MgPd<sub>7</sub>As<sub>2</sub>Te<sub>2</sub> (space group I4/mmm, No. 139), Cl at the Te position, substitution level 1/4 by PET-MAD-S 1.6 (machine-learned potential) -> substitutional energy 0.0 eV
vanadium aluminium carbide MAX phase (space group P6<sub>3</sub>/mmc, No. 194), Mn at the vanadium position, substitution level 1/16 by AM05 (remark: doubtful: it includes the strain energy of another functional's geometry) -> substitutional energy 0.9 eV
In<sub>2</sub>Ga<sub>2</sub>Al<sub>3</sub>As<sub>7</sub> (space group Cm, No. 8), P at the As position (site 3 of 4), substitution level 1/14 by SCAN (remark: doubtful: it includes the strain energy of another functional's geometry) -> substitutional energy -0.2 eV
CaCu2O3 (space group Pmmn), N substituting for O (4-fold site), 1 in 24 by LDA (remark: doubtful: it includes the strain energy of another functional's geometry) -> substitutional energy 3.8 eV
Hf<sub>5</sub>Si<sub>3</sub> (space group P6<sub>3</sub>/mcm, No. 193), Fe at the Si position, substitution level 1/12 by r²SCAN (remark: doubtful) -> substitutional energy 2.4 eV
Ruddlesden-Popper dibarium stannate (space group I4/mmm, No. 139), Ge at the O position (next to 1 Sn), substitution level 1/20 by PBEsol+D3(BJ) (remark: doubtful: it includes the strain energy of another functional's geometry) -> substitutional energy 7.6 eV
In2Ga3P2As3 (space group Cm), Zn substituting for In (next to 3 As and 1 P), 1 in 6 by PBEsol+D3(BJ) (remark: doubtful: it includes the strain energy of another functional's geometry) -> substitutional energy 0.4 eV
InGa<sub>3</sub>N<sub>2</sub>Sb<sub>2</sub> (space group C2, No. 5), Cd at the In position, substitution level 1/4 by HSE06 -> substitutional energy 0.7 eV
Zn<sub>2</sub>Mo<sub>3</sub>O<sub>8</sub> (space group P6<sub>3</sub>mc, No. 186), Mn at the Zn position (6-fold site), substitution level 1/4 by r²SCAN (remark: doubtful: this method may have relaxed the cell to another structure than the given one) -> substitutional energy -1.0 eV
Sc<sub>3</sub>In<sub>2</sub>Te<sub>6</sub> (space group C2/m, No. 12), Cd at the In position, substitution level 1/6 by r²SCAN -> substitutional energy 0.1 eV
Ag<sub>2</sub>GeTe<sub>3</sub> (space group Cc, No. 9), Ga at the Ge position, substitution level 1/6 by LDA (remark: doubtful: it includes the strain energy of another functional's geometry) -> substitutional energy -0.8 eV
hexagonal hafnium diboride, W at the Hf position, substitution level 1/8 by LDA -> substitutional energy 2.7 eV